Crystal	Space group	Functional	Drude plasma energy ħΩ_p [eV]	RMS Fermi velocity [×10⁵ m/s]	Resistivity–mean free path product (ρλ) [×10⁻¹⁶ Ω m²]	Minimum unscreened plasma frequency [eV]	Maximum plasma energy ħω_p [eV]	Best-axis ρλ [×10⁻¹⁶ Ω m²]
ErPd2Ge	Pnma	DFT-r2SCAN	2.39	3.68	34.2	2.03	2.87	24.4
TiMn3Rh4	P4/mmm	DFT-r2SCAN	3.05	3.19	19.5	1.94	3.47	14.7
Mg2RhIn5	Cmcm	DFT-r2SCAN	5.04	7.76	16.4	4.04	6.43	11.0
Y5ZrN6	C2/m	DFT-r2SCAN	3.84	7.83	26.5	3.65	4.14	23.1